Calculated properties

Compound; Space group; Case; Method; Remark; Result; experimental value
monoclinic BiHfF₇; P2₁; -; r²SCAN; -; volume 16 Å³/atom; -
orthorhombic LiHS; Ama2; -; r2SCAN+rVV10; -; "density 1.44 g/cm³; cohesive energy 3.21 eV/atom"; LiHS (P42/mmc): density = 1.38 g/cm³
orthorhombic NdNiAl₂(010); Cmcm; -; RPBE; -; adsorption energy of N by RPBE -1.14 eV; -
rhombohedral MgMnAu₅Zn₃; R3m; -; r²SCAN; -; "density 12.22 g/cm³; energy above competing phases 23 meV/atom; cohesive energy 2.96 eV/atom; states at Fermi level 0.27 per eV per atom"; -
monoclinic ErLuCl₆; C2; -; r2SCAN+rVV10; 4f moments left out; net moment 0.0 μB/atom; -
rhombohedral KLaO₂; R-3m; -; r²SCAN; -; "density 4.69 g/cm³; energy above competing phases -126 meV/atom; cohesive energy 5.48 eV/atom"; density = 4.72 g/cm³ (α-NaFeO2 type, X-ray density)
Hg2Br2ClF; Cm; -; r2SCAN+rVV10; -; "hole mass in the heaviest direction 26.64 mₑ; holes' distance to the next band at their edge 0.30 eV; electrons' least distance to the next band, among the states near their edge 1.38 eV; holes' least distance to the next band, among the states near their edge 0.23 eV"; -
trigonal SrGe₂(11-20); -; -; GGA-PBE; -; work function 3.6 eV; -
orthorhombic CrOCl; Pmmn; compare: mixture; PBE against the same mixture; -; energy in PBE above the mixture of its competing phases 24 meV per atom; -
orthorhombic Ba₂Si; Pnma; -; r²SCAN; -; "density 4.34 g/cm³; energy above competing phases -42 meV/atom; cohesive energy 3.36 eV/atom"; -
antiperovskite La3AlN; Pm-3m; (111) surface; r2SCAN+rVV10; -; surface energy 1.2 J/m2; -
monoclinic Pb₂CdO₂I₂(001); C2/m; -; r2SCAN+rVV10; -; ionization energy 5.8 eV; -
cubic Zr₂RePd(110); Fm-3m; -; r2SCAN+rVV10; -; surface energy 2.2 J/m2; -
InP film of thickness 1.4 µm and doping density 1.5 × 10^16 cm^-3; -; -; PBE bands matched to HSE06, with golden-rule ionisation and PBE phonon scattering in an energy-diffusion equation; -; field at which holes ionise 10⁴ times per cm 0.392 MV/cm; -
rhombohedral ScGaS₃; R-3m; -; HSE06+D3; -; volume 21 Å³/atom; -
silicon dimer terminated by H₃C– (left) and –OCH₃ (right); -; -; VASP (PBE, initial state); -; Si 2p shift of the right atom 0.59 eV; -